{"formula": "kusachiite (copper bismuthate)", "case": "(001) slab, CuO4 termination above 4 Bi", "xc": "DFT-r2SCAN", "outer atoms move out from slab middle (O) [Å]": -0.18, "outer atoms move out from slab middle (Cu) [Å]": -0.07}
{"formula": "Al1 O6 Sb1 Sn1", "sg": "P-31c, No. 163", "case": "vacancy on the oxygen sublattice", "xc": "r²SCAN with HSE06 band edges", "remark": "further charges may be stable", "emission width at 300 K (hole capture at charge +1) [eV]": 0.66}
{"formula": "baddeleyite-type hafnia", "case": "niobium–nitrogen defect pair (Nb_Hf–N_i)", "xc": "DFT-HSE06", "remark": "Nb_Hf–N_i can rearrange into a lower defect", "transition level above valence band (+4/+3) [eV]": 1.30, "transition level below conduction band (+4/+3) [eV]": 4.38, "transition level above valence band (+3/+2) [eV]": 1.58, "transition level below conduction band (+3/+2) [eV]": 4.10, "transition level above valence band (+2/0) [eV]": 2.21, "transition level below conduction band (+2/0) [eV]": 3.47}
{"formula": "ScAlTeO6", "sg": "P-31c", "case": "O vacancy, in the growth that favours it most", "xc": "r²SCAN with HSE06 band edges", "remark": "further charges may be stable", "formation energy with Fermi level at valence band top (charge +2) [eV]": -2.25, "formation energy with Fermi level at valence band top (charge +1) [eV]": -0.18, "formation energy with Fermi level at valence band top (charge 0) [eV]": 2.05}
{"formula": "Fe2 O12 Se4 Zn1", "sg": "Pc, No. 7", "xc": "r²SCAN+U", "volume [Å³ per atom]": 14.1}
{"formula": "wurtzite GaN", "sg": "P63mc", "case": "C on N's site next to Li on Ga's site", "xc": "DFT-HSE06", "remark": "C_N–Li_Ga(+3) can rearrange into a lower defect; C_N–Li_Ga can rearrange into a lower defect", "metastable transition level above valence band (+4/+3) [eV]": 0.01, "metastable transition level below conduction band (+4/+3) [eV]": 3.19, "metastable transition level above valence band (+3/+2) [eV]": 1.58, "metastable transition level below conduction band (+3/+2) [eV]": 1.61}
{"formula": "ErPdP", "sg": "Pnma", "case": "(210) surface, ending in P over Er", "xc": "DFT-r2SCAN", "outer atoms move out from slab middle (P) [Å]": 0.01}
{"formula": "Ge1 In1 La1 S4", "sg": "P2_1, No. 4", "case": "tin dopant on an indium site", "xc": "r²SCAN+rVV10 with HSE06 band edges", "transition level above valence band (+1/-1) [eV]": 1.33, "transition level below conduction band (+1/-1) [eV]": 0.84}
{"formula": "F2 Ni1 Pt1", "sg": "R-3m, No. 166", "xc": "r²SCAN+rVV10", "states at Fermi level with spin-orbit coupling [per eV per atom]": 0.29, "cohesive energy with spin-orbit coupling [eV/atom]": 4.23}
{"formula": "Sr2BiGaO6", "sg": "I4/m", "case": "(001) surface, ending in Sr2O2 over BiGaO4, from the bulk band edges", "xc": "DFT-r2SCAN", "ionization energy [eV]": 4.26}
{"formula": "Ti2AlC MAX phase", "case": "(10-11) slab, C termination above Al", "xc": "DFT-r2SCAN", "work function [eV]": 4.53}
{"formula": "LaP2 (lanthanum diphosphide)", "sg": "Cc, No. 9", "case": "(110) slab, a half-occupied layer of P termination above 2 P, from the bulk band edges", "xc": "DFT-HSE06", "electron affinity [eV]": 4.03}
{"formula": "3R-MoS2", "sg": "R3m", "xc": "r²SCAN+rVV10", "formation energy [eV per atom]": -0.99, "lab value": "MoS2 (P63/mmc): formation enthalpy = -276.1 kJ/mol (single crystal, 298 K)"}
{"formula": "B3 Ir4 Zn1", "sg": "Pmmm, No. 47", "case": "(010) slab, a half-occupied layer of Ir2B termination above Ir2ZnB2", "xc": "DFT-r2SCAN", "surface energy [J/m²]": 2.51}
{"formula": "La2 Ni3 Ru1", "sg": "R-3m, No. 166", "case": "(0001) slab, Ru termination above La", "xc": "DFT-r2SCAN", "work function [eV]": 3.05}
{"formula": "H6 K2 O6 Pt1", "sg": "P-3, No. 147", "xc": "r²SCAN+rVV10", "layer electron affinity [eV]": 1.41, "layer thickness between outermost nuclei [Å]": 3.76, "layer strain when freed [%]": -0.6, "layer spacing in the crystal [Å]": 4.53, "shortest contact between layers [Å]": 1.86}
{"formula": "Cd2 S1 Se1", "sg": "P-4m2, No. 115", "case": "vacancy on the sulfur sublattice, growth conditions most conducive to defect formation", "xc": "r²SCAN+rVV10 with HSE06 band edges", "formation energy with Fermi level at valence band top (charge +2) [eV]": -0.67, "formation energy with Fermi level at valence band top (charge +1) [eV]": 0.83, "formation energy with Fermi level at valence band top (charge 0) [eV]": 1.45, "formation energy with Fermi level at valence band top (charge -1) [eV]": 3.44, "formation energy with Fermi level at valence band top (charge -2) [eV]": 5.64}
{"formula": "Cu2In2O5", "sg": "Pna21", "case": "(100) surface, ending in half a plane of O over Cu, In, half a plane of O, O, 2 O, In, Cu, Cu, In, 2 O, O, 2 O, In, Cu, Cu, In, 2 O and O", "xc": "DFT-r2SCAN", "moment within spheres of topmost atoms (Cu) [μB]": 0.55}
{"formula": "Ag1 Cu1 Sn1 Te4 Zn1", "sg": "I-4, No. 82", "case": "antimony dopant on a tin site, growth conditions most conducive to defect formation", "xc": "r²SCAN+rVV10 with HSE06 band edges", "formation energy with Fermi level in mid gap [eV]": 0.68}
{"formula": "YF3 (yttrium trifluoride)", "sg": "P6_3/m, No. 176", "case": "hafnium dopant on an yttrium site", "xc": "r²SCAN with HSE06 band edges", "unpaired electrons (charge +1)": 0.00, "unpaired electrons (charge 0)": 1, "unpaired electrons (charge -1)": 0.00, "unpaired electrons (charge -2)": 1, "unpaired electrons (charge -3)": 0.00}
{"formula": "Cd2SnSiP4", "sg": "I-4", "case": "Sb on Sn's site", "xc": "r²SCAN with HSE06 band edges", "transition level above valence band (+1/0) [eV]": 1.42, "transition level below conduction band (+1/0) [eV]": 0.54, "transition level above valence band (0/-1) [eV]": 1.72, "transition level below conduction band (0/-1) [eV]": 0.24}
{"formula": "CdSnP1.25As0.75", "sg": "I-42d, No. 122", "case": "disordered solid solution", "xc": "r²SCAN+rVV10", "mean nearest neighbour distances (Cd–As) [Å]": 2.64, "mean nearest neighbour distances (Cd–P) [Å]": 2.57, "mean nearest neighbour distances (Sn–As) [Å]": 2.60, "mean nearest neighbour distances (Sn–P) [Å]": 2.53}
{"formula": "beta-vanadium(V) oxide", "sg": "P2_1/m, No. 11", "case": "neutral vacancy on the vanadium sublattice, in the vanadium-rich limit, 2e position at fractional coordinates 0.2, 0.25, 0.4", "xc": "r²SCAN+rVV10", "formation energy [eV]": 11.31}
{"formula": "Sb1 Se6 Te2", "sg": "C2/m, No. 12", "case": "(10-1) slab, Se termination above Se, Te, Se and Sb", "xc": "r²SCAN+rVV10", "surface energy [J/m²]": 0.32}